Relaxed structures from a DFT study of HCOOH adsorbed on GaN(0001), with OH on three in four of the top Ga atoms and H2O on the rest

They can include metastable forms and reference structures, such as a clean host or a free molecule. Learned potentials proposed many of the starting structures, and made any amorphous part.

A slab (CGa48H26N48O14), relaxed in r2SCAN+rVV10 with the first 57 atoms held:
137
Lattice="11.0056 0 0 -5.5028 9.5311 0 0 0 29" pbc="T T F"
H 1.828 0.011 5
H -0.904 1.588 5.001
H 1.827 3.166 5.001
H 7.331 3.188 5
H 4.599 4.765 5.001
H 7.33 6.343 5
H 1.828 6.365 5.001
H -0.904 7.942 5.001
H 1.827 9.52 5.001
N 7.339 0.003 6.021
N 4.586 1.588 5.954
N 10.085 1.588 6.021
N 1.836 3.18 6.021
N 7.339 3.174 6.02
N -0.917 4.766 5.954
N 4.582 4.765 6.021
N -3.667 6.357 6.02
N 1.836 6.351 6.021
N -0.921 7.942 6.021
N 4.586 7.942 5.954
N -3.667 9.528 6.02
Ga 3.708 0.068 6.604
Ga 0.917 1.588 6.64
Ga 6.341 1.589 6.604
Ga 3.708 3.109 6.604
Ga -1.795 3.245 6.604
Ga 0.839 4.766 6.604
Ga 6.42 4.765 6.64
Ga -1.795 6.286 6.604
Ga 3.708 6.422 6.604
Ga 0.917 7.942 6.64
Ga 6.342 7.943 6.604
Ga 3.708 9.463 6.603
N 3.668 0 8.56
N 9.171 0 8.56
N 0.917 1.589 8.56
N 6.42 1.589 8.56
N -1.834 3.177 8.56
N 3.668 3.177 8.56
N 0.917 4.766 8.56
N 6.42 4.766 8.56
N -1.834 6.354 8.56
N 3.668 6.354 8.56
N -4.586 7.943 8.56
N 0.917 7.943 8.56
Ga 1.834 0 9.198
Ga 7.337 0 9.198
Ga -0.917 1.589 9.198
Ga 4.586 1.589 9.198
Ga 1.834 3.177 9.198
Ga 7.337 3.177 9.198
Ga -0.917 4.766 9.198
Ga 4.586 4.766 9.198
Ga -3.668 6.354 9.198
Ga 1.834 6.354 9.198
Ga -0.917 7.943 9.198
Ga 4.586 7.943 9.198
N -0.915 1.603 11.135
N 4.583 1.591 11.146
N 1.836 3.174 11.14
N 7.338 3.166 11.145
N -0.916 4.775 11.144
N 4.59 4.771 11.145
N 7.338 6.34 11.137
N 1.831 6.357 11.143
N -0.911 7.939 11.146
N 4.582 7.957 11.135
N -3.667 9.526 11.128
N 1.824 9.525 11.149
Ga 9.167 0.022 11.776
Ga 0.919 1.578 11.775
Ga 6.412 1.582 11.807
Ga -1.83 3.192 11.799
Ga 3.671 3.179 11.785
Ga 0.916 4.764 11.787
Ga 6.429 4.751 11.791
Ga -1.837 6.357 11.805
Ga 3.667 6.369 11.77
Ga 0.915 7.936 11.82
Ga 6.424 7.934 11.764
Ga -1.835 9.527 11.787
N 9.174 0.044 13.717
N 0.931 1.569 13.704
N -1.831 3.208 13.741
N 3.672 3.2 13.748
N 6.426 4.732 13.738
N 0.928 4.754 13.729
N 3.683 6.39 13.716
N 6.42 7.923 13.692
N -1.843 9.525 13.717
N 6.399 1.57 13.761
N -1.851 6.359 13.753
N 0.919 7.92 13.779
Ga 1.827 3.164 14.307
Ga 4.595 4.789 14.298
Ga 4.598 7.986 14.275
Ga -0.895 1.629 14.371
Ga 4.558 1.579 14.391
Ga 7.343 3.152 14.391
Ga -0.903 4.785 14.413
Ga 1.853 6.331 14.398
Ga 7.325 6.345 14.376
Ga -0.935 7.947 14.404
Ga -3.668 9.51 14.358
Ga 1.842 9.518 14.383
O 7.637 0.059 16.209
O 4.183 1.642 16.194
O -0.588 1.795 16.179
O 1.891 2.874 16.217
O 7.491 2.951 16.23
O -0.536 5.073 16.176
O 4.603 5.057 16.207
O 2.211 6.135 16.193
O 6.911 6.285 16.168
O -1.065 8.211 16.218
O 4.722 8.292 16.191
O -3.953 9.378 16.186
H 7.397 1.997 16.429
H 2.718 2.304 16.396
H 1.05 2.386 16.448
H 3.741 5.535 16.433
H 5.435 5.593 16.418
H 5.64 8.754 16.354
H 3.984 8.881 16.468
H 4.256 0.752 16.574
H -1.293 2.315 16.586
H 1.459 5.687 16.612
H -3.281 8.791 16.562
H -0.866 7.395 16.696
H 1.476 9.08 16.695
H -1.257 4.998 16.82
H -3.392 6.032 16.789
H 7.135 3.617 17.531
O -2.434 5.432 18.236
O 6.95 3.894 18.512
C 7.755 4.826 18.919
H 7.628 5.048 19.987

A slab (CGa48H26N48O14), relaxed in r2SCAN+rVV10 with the first 57 atoms held:
137
Lattice="11.0056 0 0 -5.5028 9.5311 0 0 0 29" pbc="T T F"
H 1.828 0.011 5
H -0.904 1.588 5.001
H 1.827 3.166 5.001
H 7.331 3.188 5
H 4.599 4.765 5.001
H 7.33 6.343 5
H 1.828 6.365 5.001
H -0.904 7.942 5.001
H 1.827 9.52 5.001
N 7.339 0.003 6.021
N 4.586 1.588 5.954
N 10.085 1.588 6.021
N 1.836 3.18 6.021
N 7.339 3.174 6.02
N -0.917 4.766 5.954
N 4.582 4.765 6.021
N -3.667 6.357 6.02
N 1.836 6.351 6.021
N -0.921 7.942 6.021
N 4.586 7.942 5.954
N -3.667 9.528 6.02
Ga 3.708 0.068 6.604
Ga 0.917 1.588 6.64
Ga 6.341 1.589 6.604
Ga 3.708 3.109 6.604
Ga -1.795 3.245 6.604
Ga 0.839 4.766 6.604
Ga 6.42 4.765 6.64
Ga -1.795 6.286 6.604
Ga 3.708 6.422 6.604
Ga 0.917 7.942 6.64
Ga 6.342 7.943 6.604
Ga 3.708 9.463 6.603
N 3.668 0 8.56
N 9.171 0 8.56
N 0.917 1.589 8.56
N 6.42 1.589 8.56
N -1.834 3.177 8.56
N 3.668 3.177 8.56
N 0.917 4.766 8.56
N 6.42 4.766 8.56
N -1.834 6.354 8.56
N 3.668 6.354 8.56
N -4.586 7.943 8.56
N 0.917 7.943 8.56
Ga 1.834 0 9.198
Ga 7.337 0 9.198
Ga -0.917 1.589 9.198
Ga 4.586 1.589 9.198
Ga 1.834 3.177 9.198
Ga 7.337 3.177 9.198
Ga -0.917 4.766 9.198
Ga 4.586 4.766 9.198
Ga -3.668 6.354 9.198
Ga 1.834 6.354 9.198
Ga -0.917 7.943 9.198
Ga 4.586 7.943 9.198
N -0.915 1.602 11.134
N 4.591 1.591 11.149
N 1.837 3.171 11.139
N 7.333 3.169 11.15
N -0.916 4.77 11.139
N 4.584 4.772 11.143
N 7.338 6.339 11.137
N 1.831 6.357 11.144
N -0.911 7.944 11.139
N 4.585 7.951 11.14
N -3.668 9.524 11.131
N 1.828 9.529 11.149
Ga 3.668 -0.001 11.786
Ga 9.17 0.018 11.776
Ga 0.918 1.576 11.776
Ga 6.419 1.582 11.822
Ga -1.834 3.189 11.796
Ga 3.673 3.178 11.784
Ga 0.915 4.761 11.782
Ga 6.418 4.756 11.792
Ga -1.83 6.358 11.79
Ga 3.665 6.366 11.779
Ga -4.579 7.931 11.771
Ga 0.914 7.941 11.811
N 3.662 0.001 13.716
N 9.185 0.035 13.711
N 0.929 1.566 13.706
N -1.836 3.202 13.739
N 3.674 3.195 13.738
N 0.924 4.748 13.725
N 6.407 4.745 13.737
N -1.835 6.362 13.725
N 3.671 6.385 13.733
N 6.427 7.917 13.71
N 6.416 1.567 13.794
N 0.914 7.931 13.76
Ga 1.832 3.158 14.298
Ga 4.589 4.789 14.333
Ga 4.601 7.976 14.283
Ga -0.899 1.622 14.368
Ga 4.561 1.582 14.391
Ga 7.344 3.163 14.394
Ga -0.909 4.784 14.394
Ga 1.831 6.343 14.376
Ga 7.342 6.34 14.36
Ga -0.935 7.95 14.391
Ga -3.663 9.512 14.367
Ga 1.861 9.505 14.403
O 4.262 1.668 16.209
O -0.607 1.769 16.175
O 1.879 2.865 16.217
O 7.513 3.354 16.223
O 4.232 4.888 16.202
O -0.621 5.045 16.188
O 2.031 6.117 16.2
O 7.277 6.133 16.19
O -1.027 8.21 16.207
O 4.678 8.235 16.206
O -3.924 9.367 16.186
O 2.248 9.369 16.201
H 2.711 2.33 16.421
H 7.295 5.171 16.388
H 3.326 5.376 16.357
H 5.527 8.743 16.418
H 3.856 8.756 16.443
H 1.051 2.36 16.454
H 1.247 5.654 16.544
H 4.349 0.78 16.588
H 9.628 2.145 16.62
H -3.181 8.895 16.589
H 6.874 2.835 16.725
H -1.357 4.747 16.733
H -0.951 7.359 16.658
H 1.577 8.864 16.676
H 4.84 5.075 16.975
H 6.93 6.783 17.439
O 6.722 7.14 18.399
O 5.338 5.365 18.484
C 5.874 6.347 18.98
H 5.667 6.639 20.019

A slab (CGa48H26N48O14), relaxed in r2SCAN+rVV10 with the first 57 atoms held:
137
Lattice="11.0056 0 0 -5.5028 9.5311 0 0 0 29" pbc="T T F"
H 1.828 0.011 5
H -0.904 1.588 5.001
H 1.827 3.166 5.001
H 7.331 3.188 5
H 4.599 4.765 5.001
H 7.33 6.343 5
H 1.828 6.365 5.001
H -0.904 7.942 5.001
H 1.827 9.52 5.001
N 7.339 0.003 6.021
N 4.586 1.588 5.954
N 10.085 1.588 6.021
N 1.836 3.18 6.021
N 7.339 3.174 6.02
N -0.917 4.766 5.954
N 4.582 4.765 6.021
N -3.667 6.357 6.02
N 1.836 6.351 6.021
N -0.921 7.942 6.021
N 4.586 7.942 5.954
N -3.667 9.528 6.02
Ga 3.708 0.068 6.604
Ga 0.917 1.588 6.64
Ga 6.341 1.589 6.604
Ga 3.708 3.109 6.604
Ga -1.795 3.245 6.604
Ga 0.839 4.766 6.604
Ga 6.42 4.765 6.64
Ga -1.795 6.286 6.604
Ga 3.708 6.422 6.604
Ga 0.917 7.942 6.64
Ga 6.342 7.943 6.604
Ga 3.708 9.463 6.603
N 3.668 0 8.56
N 9.171 0 8.56
N 0.917 1.589 8.56
N 6.42 1.589 8.56
N -1.834 3.177 8.56
N 3.668 3.177 8.56
N 0.917 4.766 8.56
N 6.42 4.766 8.56
N -1.834 6.354 8.56
N 3.668 6.354 8.56
N -4.586 7.943 8.56
N 0.917 7.943 8.56
Ga 1.834 0 9.198
Ga 7.337 0 9.198
Ga -0.917 1.589 9.198
Ga 4.586 1.589 9.198
Ga 1.834 3.177 9.198
Ga 7.337 3.177 9.198
Ga -0.917 4.766 9.198
Ga 4.586 4.766 9.198
Ga -3.668 6.354 9.198
Ga 1.834 6.354 9.198
Ga -0.917 7.943 9.198
Ga 4.586 7.943 9.198
N 7.331 0 11.145
N -0.912 1.598 11.13
N 1.84 3.171 11.144
N 7.332 3.164 11.14
N -0.916 4.772 11.137
N 4.586 4.774 11.148
N 7.341 6.342 11.134
N 1.831 6.355 11.148
N -0.912 7.948 11.138
N 4.581 7.946 11.144
N -3.671 9.524 11.131
N 4.586 1.594 11.153
Ga 3.664 0.001 11.787
Ga 9.17 0.018 11.775
Ga 0.917 1.577 11.78
Ga 6.416 1.582 11.82
Ga -1.836 3.186 11.782
Ga 3.675 3.183 11.794
Ga 0.913 4.759 11.783
Ga 6.428 4.754 11.786
Ga -1.829 6.36 11.788
Ga 3.662 6.362 11.793
Ga 0.914 7.944 11.806
Ga 6.424 7.931 11.77
N 3.652 0.004 13.719
N 9.184 0.034 13.709
N 0.927 1.568 13.713
N -1.837 3.196 13.709
N 0.916 4.744 13.729
N 6.427 4.743 13.715
N -1.826 6.366 13.728
N 0.914 7.937 13.749
N 6.423 7.914 13.706
N 6.407 1.568 13.786
N 3.675 3.207 13.764
N 3.663 6.377 13.769
Ga 1.827 3.159 14.306
Ga 4.609 4.79 14.336
Ga -3.653 6.338 14.349
Ga 4.599 7.979 14.29
Ga -0.906 1.625 14.365
Ga 4.562 1.581 14.392
Ga 7.354 3.162 14.403
Ga -0.929 4.769 14.374
Ga 1.816 6.345 14.38
Ga -0.928 7.959 14.387
Ga -3.674 9.509 14.37
Ga 1.857 9.513 14.399
O 4.227 1.657 16.21
O -0.669 1.855 16.171
O 1.924 2.845 16.223
O 7.651 3.147 16.206
O 4.993 4.921 16.199
O -0.849 5.046 16.198
O 1.77 6.099 16.203
O 7.169 6.239 16.193
O -1.031 8.23 16.2
O 4.698 8.237 16.205
O 2.292 9.338 16.178
O -3.961 9.386 16.196
H 5.885 5.44 16.33
H 2.778 2.301 16.392
H 0.939 5.628 16.419
H 5.561 8.753 16.388
H 1.125 2.33 16.495
H -3.124 5.686 16.547
H 3.876 8.756 16.45
H 4.274 0.759 16.578
H 9.47 2.034 16.571
H -3.322 8.759 16.566
H 6.866 2.91 16.712
H -1.015 4.218 16.665
H -0.91 7.408 16.69
H 1.581 9.028 16.75
H 4.394 5.147 16.974
H 2.242 6.741 17.406
O 2.478 7.175 18.331
O 4.033 5.553 18.485
C 3.416 6.508 18.932
H 3.622 6.891 19.941

A slab (CGa48H26N48O14), relaxed in r2SCAN+rVV10 with the first 57 atoms held:
137
Lattice="11.0056 0 0 -5.5028 9.5311 0 0 0 29" pbc="T T F"
H 1.828 0.011 5
H -0.904 1.588 5.001
H 1.827 3.166 5.001
H 7.331 3.188 5
H 4.599 4.765 5.001
H 7.33 6.343 5
H 1.828 6.365 5.001
H -0.904 7.942 5.001
H 1.827 9.52 5.001
N 7.339 0.003 6.021
N 4.586 1.588 5.954
N 10.085 1.588 6.021
N 1.836 3.18 6.021
N 7.339 3.174 6.02
N -0.917 4.766 5.954
N 4.582 4.765 6.021
N -3.667 6.357 6.02
N 1.836 6.351 6.021
N -0.921 7.942 6.021
N 4.586 7.942 5.954
N -3.667 9.528 6.02
Ga 3.708 0.068 6.604
Ga 0.917 1.588 6.64
Ga 6.341 1.589 6.604
Ga 3.708 3.109 6.604
Ga -1.795 3.245 6.604
Ga 0.839 4.766 6.604
Ga 6.42 4.765 6.64
Ga -1.795 6.286 6.604
Ga 3.708 6.422 6.604
Ga 0.917 7.942 6.64
Ga 6.342 7.943 6.604
Ga 3.708 9.463 6.603
N 3.668 0 8.56
N 9.171 0 8.56
N 0.917 1.589 8.56
N 6.42 1.589 8.56
N -1.834 3.177 8.56
N 3.668 3.177 8.56
N 0.917 4.766 8.56
N 6.42 4.766 8.56
N -1.834 6.354 8.56
N 3.668 6.354 8.56
N -4.586 7.943 8.56
N 0.917 7.943 8.56
Ga 1.834 0 9.198
Ga 7.337 0 9.198
Ga -0.917 1.589 9.198
Ga 4.586 1.589 9.198
Ga 1.834 3.177 9.198
Ga 7.337 3.177 9.198
Ga -0.917 4.766 9.198
Ga 4.586 4.766 9.198
Ga -3.668 6.354 9.198
Ga 1.834 6.354 9.198
Ga -0.917 7.943 9.198
Ga 4.586 7.943 9.198
N -0.911 1.601 11.133
N 1.838 3.173 11.149
N 7.338 3.167 11.139
N -0.915 4.775 11.138
N 4.583 4.763 11.149
N 7.336 6.341 11.131
N 1.828 6.357 11.14
N -0.913 7.945 11.144
N 4.585 7.953 11.133
N -3.669 9.528 11.132
N 1.825 9.526 11.146
N 4.588 1.593 11.159
Ga 9.168 0.019 11.768
Ga 0.918 1.578 11.788
Ga 6.425 1.584 11.815
Ga -1.83 3.192 11.789
Ga 3.668 3.174 11.803
Ga 0.913 4.766 11.79
Ga 6.428 4.752 11.782
Ga -1.838 6.358 11.793
Ga 3.663 6.367 11.763
Ga -4.58 7.933 11.768
Ga 0.914 7.938 11.816
Ga -1.839 9.529 11.792
N 9.177 0.034 13.699
N 0.926 1.571 13.724
N -1.828 3.204 13.722
N 6.423 4.735 13.716
N 0.918 4.757 13.731
N -1.855 6.361 13.73
N 3.674 6.385 13.705
N 6.423 7.921 13.699
N -1.85 9.53 13.728
N 6.429 1.574 13.776
N 3.67 3.185 13.799
N 0.915 7.923 13.769
Ga 1.816 3.164 14.336
Ga 4.601 4.797 14.284
Ga 4.596 7.978 14.266
Ga -0.912 1.617 14.354
Ga 4.585 1.561 14.383
Ga 7.361 3.166 14.402
Ga -0.922 4.786 14.397
Ga 1.846 6.334 14.391
Ga 7.324 6.341 14.372
Ga -0.938 7.939 14.386
Ga -3.675 9.512 14.385
Ga 1.857 9.508 14.403
O 4.523 1.403 16.22
O -0.735 1.791 16.181
O 1.554 2.986 16.212
O 7.664 3.292 16.213
O -0.817 5.149 16.193
O 4.657 5.099 16.192
O 2.227 6.096 16.18
O 6.984 6.243 16.197
O -1.034 8.133 16.208
O 4.67 8.224 16.183
O -3.992 9.359 16.196
O 2.257 9.368 16.194
H 0.705 2.482 16.435
H 3.794 5.568 16.425
H 5.5 5.657 16.364
H 3.848 8.744 16.424
H 5.537 8.737 16.374
H 4.455 0.462 16.476
H 9.43 2.111 16.546
H 7.49 5.489 16.541
H 1.494 5.668 16.644
H -1.011 7.258 16.625
H -3.354 8.745 16.587
H -1.195 4.442 16.727
H 1.568 8.913 16.692
H 6.964 2.955 16.785
H 2.203 3.07 16.974
H 4.807 2.197 17.337
O 5.116 2.759 18.184
O 2.999 3.532 18.265
C 4.148 3.464 18.679
H 4.454 4.038 19.565

A slab (CGa48H26N48O14), relaxed in r2SCAN+rVV10 with the first 57 atoms held:
137
Lattice="11.0056 0 0 -5.5028 9.5311 0 0 0 29" pbc="T T F"
H 1.828 0.011 5
H -0.904 1.588 5.001
H 1.827 3.166 5.001
H 7.331 3.188 5
H 4.599 4.765 5.001
H 7.33 6.343 5
H 1.828 6.365 5.001
H -0.904 7.942 5.001
H 1.827 9.52 5.001
N 7.339 0.003 6.021
N 4.586 1.588 5.954
N 10.085 1.588 6.021
N 1.836 3.18 6.021
N 7.339 3.174 6.02
N -0.917 4.766 5.954
N 4.582 4.765 6.021
N -3.667 6.357 6.02
N 1.836 6.351 6.021
N -0.921 7.942 6.021
N 4.586 7.942 5.954
N -3.667 9.528 6.02
Ga 3.708 0.068 6.604
Ga 0.917 1.588 6.64
Ga 6.341 1.589 6.604
Ga 3.708 3.109 6.604
Ga -1.795 3.245 6.604
Ga 0.839 4.766 6.604
Ga 6.42 4.765 6.64
Ga -1.795 6.286 6.604
Ga 3.708 6.422 6.604
Ga 0.917 7.942 6.64
Ga 6.342 7.943 6.604
Ga 3.708 9.463 6.603
N 3.668 0 8.56
N 9.171 0 8.56
N 0.917 1.589 8.56
N 6.42 1.589 8.56
N -1.834 3.177 8.56
N 3.668 3.177 8.56
N 0.917 4.766 8.56
N 6.42 4.766 8.56
N -1.834 6.354 8.56
N 3.668 6.354 8.56
N -4.586 7.943 8.56
N 0.917 7.943 8.56
Ga 1.834 0 9.198
Ga 7.337 0 9.198
Ga -0.917 1.589 9.198
Ga 4.586 1.589 9.198
Ga 1.834 3.177 9.198
Ga 7.337 3.177 9.198
Ga -0.917 4.766 9.198
Ga 4.586 4.766 9.198
Ga -3.668 6.354 9.198
Ga 1.834 6.354 9.198
Ga -0.917 7.943 9.198
Ga 4.586 7.943 9.198
N -0.912 1.601 11.131
N 1.834 3.174 11.143
N 7.335 3.165 11.142
N -0.916 4.769 11.14
N 4.583 4.771 11.14
N 7.337 6.341 11.129
N 1.825 6.362 11.147
N -0.912 7.943 11.149
N 4.588 7.951 11.134
N -3.664 9.527 11.133
N 4.588 1.591 11.153
N 1.824 9.527 11.151
Ga 3.67 -0.001 11.798
Ga 9.171 0.018 11.765
Ga 0.918 1.576 11.779
Ga 6.419 1.584 11.82
Ga -1.835 3.187 11.793
Ga 3.67 3.179 11.782
Ga 0.912 4.767 11.788
Ga 6.425 4.754 11.779
Ga -1.839 6.353 11.793
Ga 3.662 6.369 11.768
Ga -4.576 7.932 11.767
Ga 0.912 7.943 11.832
N 3.665 0.005 13.739
N 9.19 0.031 13.693
N 0.929 1.569 13.712
N -1.837 3.192 13.73
N 3.667 3.199 13.745
N 6.414 4.739 13.708
N 0.918 4.759 13.738
N -1.855 6.346 13.726
N 3.67 6.39 13.716
N -4.573 7.921 13.7
N 6.413 1.575 13.788
N 0.914 7.938 13.8
Ga 1.823 3.165 14.297
Ga 4.594 4.791 14.285
Ga 4.607 7.979 14.264
Ga -0.905 1.614 14.366
Ga 4.569 1.588 14.392
Ga 7.347 3.171 14.402
Ga -0.925 4.773 14.392
Ga 1.843 6.342 14.403
Ga 7.323 6.335 14.379
Ga -0.951 7.935 14.401
Ga -3.668 9.512 14.377
Ga 1.873 9.529 14.407
O 7.9 0.002 16.166
O -0.596 1.832 16.165
O 4.284 1.812 16.203
O 1.904 2.878 16.222
O 7.542 3.319 16.224
O -0.772 5.061 16.202
O 4.611 5.085 16.198
O 2.153 6.091 16.207
O 6.959 6.205 16.195
O -1.227 7.949 16.21
O 4.705 8.247 16.183
O -3.919 9.356 16.202
H 2.761 2.363 16.409
H 3.747 5.543 16.431
H 5.441 5.653 16.375
H 5.591 8.723 16.372
H 3.91 8.813 16.419
H 1.098 2.354 16.476
H 7.389 5.388 16.506
H -1.245 7.02 16.502
H -3.231 8.752 16.53
H 9.571 1.926 16.636
H 1.421 5.576 16.58
H 6.781 2.97 16.702
H -1.149 4.33 16.703
H 7.218 0.154 16.844
H 4.568 1.083 16.771
H 0.957 7.705 17.789
O 5.887 0.114 18.085
C 0.298 8.445 18.257
O -0.566 7.876 19.087
H -1.136 8.576 19.442

A slab (CGa48H26N48O14), relaxed in r2SCAN+rVV10 with the first 57 atoms held:
137
Lattice="11.0056 0 0 -5.5028 9.5311 0 0 0 29" pbc="T T F"
H 1.828 0.011 5
H -0.904 1.588 5.001
H 1.827 3.166 5.001
H 7.331 3.188 5
H 4.599 4.765 5.001
H 7.33 6.343 5
H 1.828 6.365 5.001
H -0.904 7.942 5.001
H 1.827 9.52 5.001
N 7.339 0.003 6.021
N 4.586 1.588 5.954
N 10.085 1.588 6.021
N 1.836 3.18 6.021
N 7.339 3.174 6.02
N -0.917 4.766 5.954
N 4.582 4.765 6.021
N -3.667 6.357 6.02
N 1.836 6.351 6.021
N -0.921 7.942 6.021
N 4.586 7.942 5.954
N -3.667 9.528 6.02
Ga 3.708 0.068 6.604
Ga 0.917 1.588 6.64
Ga 6.341 1.589 6.604
Ga 3.708 3.109 6.604
Ga -1.795 3.245 6.604
Ga 0.839 4.766 6.604
Ga 6.42 4.765 6.64
Ga -1.795 6.286 6.604
Ga 3.708 6.422 6.604
Ga 0.917 7.942 6.64
Ga 6.342 7.943 6.604
Ga 3.708 9.463 6.603
N 3.668 0 8.56
N 9.171 0 8.56
N 0.917 1.589 8.56
N 6.42 1.589 8.56
N -1.834 3.177 8.56
N 3.668 3.177 8.56
N 0.917 4.766 8.56
N 6.42 4.766 8.56
N -1.834 6.354 8.56
N 3.668 6.354 8.56
N -4.586 7.943 8.56
N 0.917 7.943 8.56
Ga 1.834 0 9.198
Ga 7.337 0 9.198
Ga -0.917 1.589 9.198
Ga 4.586 1.589 9.198
Ga 1.834 3.177 9.198
Ga 7.337 3.177 9.198
Ga -0.917 4.766 9.198
Ga 4.586 4.766 9.198
Ga -3.668 6.354 9.198
Ga 1.834 6.354 9.198
Ga -0.917 7.943 9.198
Ga 4.586 7.943 9.198
N 7.328 0.009 11.148
N -0.912 1.6 11.131
N 1.842 3.17 11.143
N -0.914 4.769 11.134
N 7.337 6.336 11.139
N 1.829 6.353 11.137
N -0.911 7.945 11.132
N 4.579 7.953 11.135
N -3.67 9.52 11.126
N 4.589 1.59 11.158
N 7.329 3.174 11.155
N 4.593 4.77 11.156
Ga 9.167 0.02 11.773
Ga 0.921 1.573 11.772
Ga 6.417 1.591 11.834
Ga -1.833 3.189 11.787
Ga 3.675 3.177 11.796
Ga 0.914 4.759 11.78
Ga 6.428 4.76 11.824
Ga -1.829 6.359 11.784
Ga 3.662 6.367 11.771
Ga 0.917 7.943 11.792
Ga 6.42 7.928 11.768
Ga -1.84 9.523 11.783
N 9.173 0.042 13.712
N 0.935 1.56 13.699
N -1.83 3.199 13.715
N 0.921 4.744 13.727
N -1.823 6.362 13.712
N 3.657 6.39 13.716
N 0.923 7.937 13.727
N 6.407 7.91 13.694
N -1.856 9.511 13.712
N 6.406 1.589 13.819
N 3.676 3.19 13.77
N 6.42 4.755 13.796
Ga -0.895 1.623 14.346
Ga 1.825 3.154 14.303
Ga 4.579 4.807 14.331
Ga 4.588 7.975 14.283
Ga 4.543 1.555 14.389
Ga 7.364 3.177 14.445
Ga -0.921 4.781 14.38
Ga 1.821 6.348 14.359
Ga -3.648 6.364 14.395
Ga -0.919 7.941 14.377
Ga -3.685 9.494 14.373
Ga 1.847 9.512 14.385
O 4.117 1.45 16.205
O -0.596 1.79 16.16
O 1.775 2.828 16.225
O 7.967 3.193 16.209
O -0.77 5.1 16.194
O 4.275 5.188 16.171
O 1.975 6.152 16.195
O -3.569 6.547 16.209
O -0.765 8.224 16.185
O 4.651 8.276 16.189
O -3.994 9.324 16.188
O 2.105 9.353 16.215
H 2.514 2.194 16.439
H 0.873 2.377 16.399
H 3.316 5.51 16.395
H 5.509 8.819 16.361
H 4.161 0.515 16.487
H 1.185 5.694 16.53
H -2.802 6.057 16.534
H -3.599 8.47 16.46
H 3.836 8.768 16.458
H 9.616 2.18 16.561
H 1.432 8.744 16.559
H -1.212 4.391 16.676
H -0.872 7.4 16.676
H 5.232 2.428 16.823
O 5.768 3.272 16.774
H 4.737 4.549 16.768
H 7.364 1.186 17.294
C 7.092 3.098 17.28
O 7.223 1.909 17.951
H 7.272 3.912 17.991
